Compound; Symmetry; System; Theory; Remark; Substitution energy [eV]
tetragonal RuNi4Al5; No. 123; Cd substituting for Al (CdAl) (site 3 of 3), 1-in-20 replacement; r2SCAN+SOC; doubtful: it includes the strain energy of another functional's geometry; 1.82
La4Pd2Sn5; C2/m; Y substituting for La (15-fold site), 1 in 12; BEEF-vdW; doubtful: it includes the strain energy of another functional's geometry; 0.39
monoclinic RuCo2CuAl4; No. 12; Ni substituting for Co (NiCo), 1-in-8 replacement; DFT-HSE06; -; -0.47
B-Ta2O5; -; Ir substituting for Ta (IrTa), 1-in-8 replacement; DFT-PBEsol; -; 8.56
trigonal Cd3HgZn2S6; No. 156; Ga substituting for Cd (GaCd) (site 1 of 3), 1-in-12 replacement; DFT-HSE06; doubtful: it includes the strain energy of another functional's geometry; 1.00
monoclinic Ti3TaAl4; No. 12; Ga substituting for Al (GaAl) (site 1 of 2), 1-in-16 replacement; DFT-PBEsol; -; -0.16
cubic BaSnO3; No. 221; Si substituting for Sn (SiSn), 1-in-8 replacement; DFT-PBEsol; -; -1.74
YZr3N4; Pm-3m; Ta substituting for Zr, 1 in 12; DFT-HSE06; -; 2.08
NaC; Immm; Ba substituting for Na, 1 in 16; DFT-HSE06; doubtful: it includes the strain energy of another functional's geometry; 1.02
monoclinic HgIn2PbCl4; No. 12; Cd substituting for In (CdIn), 1-in-6 replacement; AM05; -; 0.70
orthorhombic ordered Rb0.5Li0.5Cl; No. 63; Se substituting for Cl (SeCl) (4-fold site), 1-in-24 replacement; SevenNet-0 (machine-learned potential); -; 2.75
rhombohedral Al8C3N4; No. 166; Be substituting for Al (BeAl) (next to 3 C), 1-in-24 replacement; DFT-HSE06; -; 1.38